First-principles data

tetragonal ordered Sn0.5Si0.5Sb (No. 123) / DFT (PBEsol) / energy of formation: 0.25 eV/atom
TaWMo (Amm2) / MS2 (remark: doubtful: it includes the strain energy of another functional's geometry) / energy of formation: -0.11 eV/atom
cubic double perovskite Sr<sub>2</sub>NiWO<sub>6</sub> / AM05 (remark: doubtful: it includes the strain energy of another functional's geometry) / energy of formation: -2.39 eV/atom
CaPb<sub>3</sub>S<sub>2</sub>Se<sub>2</sub> (R-3m) / PET-OMAD-S (machine-learned potential) / energy of formation: -0.91 eV/atom
In<sub>2</sub>NS (R-3m) / PW91 / energy of formation: -0.08 eV/atom
Ce<sub>2</sub>InO<sub>2</sub> (I4/mmm) / SCAN (remark: doubtful: it includes the strain energy of another functional's geometry) / energy of formation: -2.66 eV/atom
K<sub>6</sub>CSe (P-6m2) / DFT (PBE) (remark: doubtful: it includes the strain energy of another functional's geometry) / energy of formation: 0.26 eV/atom
RuCoNi (P3m1) / DFT (PBE) / energy of formation: 0.16 eV/atom
Pb<sub>2</sub>SSe (P4/mmm) / r2SCAN+rVV10 (remark: doubtful: it includes the strain energy of another functional's geometry) / energy of formation: -0.70 eV/atom
Hf<sub>3</sub>S<sub>5</sub>Se (P3m1) / DFT (PBE) (remark: doubtful: it includes the strain energy of another functional's geometry) / energy of formation: -1.59 eV/atom
Hf<sub>8</sub>C<sub>3</sub>N<sub>3</sub> (Cm), Cm-ordered, unlike-pair fraction 50% / MS2 (remark: doubtful: it includes the strain energy of another functional's geometry) / energy of formation: -1.22 eV/atom
AgCuO (Cmme) / MACE-MPA-0 (machine-learned potential) (remark: doubtful: it relaxed to a cell whose proportions differ from the given one's by over 8%) / energy of formation: -0.35 eV/atom